First-principles data

Formula	System	Method	Remark	ΔE relative to the polar Pca2_1 phase [meV per formula unit]
Cr-doped Pbcn HfO2 (12.5 cat.% Cr) with compensating O vacancies on 3.12% of O sites	0 GPa, Hf28Cr4O62 quasirandom supercell, single configuration	r2SCAN+rVV10	not checked against measurements	40.7
barium and molybdenum co-doped HfO2, monoclinic P21/c polymorph, 6.25% and 6.25% of cation sites respectively	0 GPa, Hf28Ba2Mo2O64 quasirandom supercell, single configuration	DFT-r2SCAN	not checked against measurements	-36.7
Zn+Mo co-substituted ZrO2 with the tetragonal P42/nmc structure (cation-site fractions: 6.25% Zn, 6.25% Mo)	0 GPa, Zr28Zn2Mo2O64 quasirandom supercell, single configuration	DFT (LDA)	the same calculation in r2SCAN+rVV10 missed its lab check; the tetragonal cell is distorted, and is tetragonal only on average	-4.3
non-polar orthorhombic (Pbcn) HfO2 with Se on 3.12% of the anion sites	Hf32O62Se2 supercell, cell shape and volume relaxed to zero stress	DFT-r2SCAN	not checked against measurements	-29.8
N,F-codoped monoclinic ZrO2 (P21/c) with N on 1.56% and F on 1.56% of anion sites	Zr32O62NF supercell, cell shape and volume relaxed to zero stress	DFT-PBEsol	not checked against measurements	-54.6
ZrO2 with the monoclinic P21/c structure, Tm acceptors on 6.25% of the cation sublattice, O-site vacancies (1.56%) providing charge compensation	0 GPa, Zr30Tm2O63 quasirandom supercell, single configuration	r2SCAN+rVV10	not checked against measurements	-27.4
nonpolar orthorhombic Pbcn polymorph of Hf0.5Zr0.5O2 in which Sc occupies 6.25% of the metal positions and H occupies 3.12% of the anion positions	0 GPa, Hf15Zr15Sc2O62H2 quasirandom supercell, single configuration	DFT-PBEsol	not checked against measurements	99.5
silicon and cerium co-doped HfO2, monoclinic P21/c polymorph, 3.12% and 3.12% of cation sites respectively	0 GPa, Hf30SiCeO64 quasirandom supercell, single configuration	r2SCAN+rVV10	not checked against measurements	-35.8
P21/c monoclinic Hf0.5Zr0.5O2 with 3.12% Al and 3.12% Sc cation-site substitution and 1.56% compensating O-site vacancies	0 GPa, Hf15Zr15AlScO63 quasirandom supercell, single configuration	HSE06 on r2SCAN+rVV10 geometries	not checked against measurements	-61.0
Al+Mo co-substituted Hf0.5Zr0.5O2 with the tetragonal P42/nmc structure (cation-site fractions: 12.5% Al, 6.25% Mo)	0 GPa, Hf13Zr13Al4Mo2O64 quasirandom supercell, single configuration	DFT-PBEsol	the same calculation in r2SCAN+rVV10 missed its lab check; the tetragonal cell is distorted, and is tetragonal only on average	-43.4
antipolar Pbca phase of HfO2 with Eu substituted on 18.8% of the cation sites and 4.69% of the O sites vacant for charge compensation	0 GPa, Hf26Eu6O61 quasirandom supercell, single configuration	r2SCAN+rVV10	not checked against measurements; the polar phase is strongly distorted; a more distorted form of the stress-free polar phase is lower; a more distorted form of the stress-free antipolar phase is lower	-27.4
Si,Ti co-doped antipolar orthorhombic Pbca HfO2 with 6.25% Si and 6.25% Ti on the cation sites	0 GPa, Hf28Si2Ti2O64 quasirandom supercell, single configuration	DFT-PBEsol	not checked against measurements; the polar phase is strongly distorted	22.5
monoclinic (P21/c) Hf0.75Zr0.25O2 with Si on 3.12% of the cation sites	stress-free, one quasi-random Hf23Zr8SiO64 cell	HSE06 on r2SCAN+rVV10 geometries	not checked against measurements	-67.1
Al/Mo co-doped orthorhombic Pbcn HfO2 with 12.5% Al and 6.25% Mo on the cation sites	0 GPa, Hf26Al4Mo2O64 quasirandom supercell, single configuration	DFT-PBEsol	not checked against measurements	-16.4
antipolar Pbca phase of Hf0.75Zr0.25O2 with Sr substituted on 6.25% of the cation sites and 3.12% of the O sites vacant for charge compensation	0 GPa, Hf23Zr7Sr2O62 quasirandom supercell, single configuration	DFT (LDA)	not checked against measurements	-25.1
La-doped m-Hf0.5Zr0.5O2 (space group P21/c), 6.25 cat.% La, with 1.56% compensating and 3.12% uncompensated vacancies on the O sites	0 GPa, Hf15Zr15La2O61 quasirandom supercell, single configuration	DFT-r2SCAN	not checked against measurements	-21.2